* ZnLaGe2 (space group P21/m): SOGGA (remark: doubtful: it includes the strain energy of another functional's geometry) formation energy -0.6 eV/atom
* SnCrO2 (space group P63/mmc), moments aligned in the same direction: AM05 magnetic moment 0.7 μB/atom
* In2AuPd2Co (space group P-4m2): MACE-MPA-0 (machine-learned potential) volume 18 Å³/atom
* SnCoAu2 (space group F-43m): DFT (r2SCAN) volume 18 Å³/atom